Simulation summary

| Crystal | System | Theory | Remark | Dopant solution energy referenced to NH3 (taken up) and H2O (released) [eV per N] |
|---|---|---|---|---|
| substrate-free Hf0.5Zr0.5O2 film with a thickness of 6 cation layers, cut parallel to the (100) plane of the polar Pca21 crystal | polar axis c, Hf and Zr in alternate planes, 1×2 cell, bare, doped with 2 N for O and 1 O vacancy per 51 Å² cell, dopants in the middle layers | r2SCAN on r2SCAN+rVV10 geometries | not checked against measurements; the doped film is only metastable | 3.282 |